Simulation summary

The Si_{Hf}–v_{O} pair in m-hafnium dioxide (defect charge -1, S = 1/2, O position (3 × Hf, d_avg = 2.08 Å), ~C1 point symmetry) was studied in PBEsol on HSE06 geometries, where its combined contribution of all hafnium atoms to the net spin magnetisation equals 0.24 electrons, its combined contribution of all oxygen atoms to the net spin magnetisation equals 0.28 electrons and its combined contribution of all silicon atoms to the net spin magnetisation equals 0.48 electrons.